## ordered ZnS0.5Se0.5 (space group No. 156), (0001) in-plane biaxial strain of +0.75%
HSE06@PBE results
calculated smallest direct gap: 2.767 eV

## Cd6SSe2Te3 (space group No. 8)
HSE06@PBE results
calculated smallest direct gap: 0.957 eV

## ordered NaCl0.5Br0.5 (space group No. 166), (10-10) in-plane biaxial strain of +2%
PBE+SOC results
calculated smallest direct gap: 3.892 eV

## PtSn2ZrSe8, sheet, under an in-plane biaxial strain of +2.25%
r2SCAN results
calculated smallest direct gap: 0.610 eV